We ran r2SCAN+rVV10 on rescaled r2SCAN geometries on one S atom captured by the N monovacancy in TiAlN2 (No. 141) (S adjacent to 3 Al, 3 Ti, 2 N) (remark: not checked against measurements; the small cell strains the interstitial, raising its energy) and found that its binding energy Eb between the vacancy and the S interstitial (zero-point vibrations omitted, positive if binding is favourable) is 6.50 eV and its Eb(S–vacancy) for interstitial S (positive = bound, incl. r²SCAN ZPE) is 6.50 eV.

We ran PBEsol on rescaled r2SCAN geometries on one S atom captured by the W monovacancy in WSi2 (No. 139) (S coordinated by 5 Si) (remark: not checked against measurements) and found that its binding energy Eb between the vacancy and the S interstitial (zero-point vibrations omitted, positive if binding is favourable) is 4.92 eV and its Eb(S–vacancy) for interstitial S (positive = bound, incl. r²SCAN ZPE) is 4.95 eV.